Calculated properties

* CoHf$_3$ (space group Cmcm): BEEF-vdW density of states within about 0.2 eV of the Fermi energy 1.281 states/eV per atom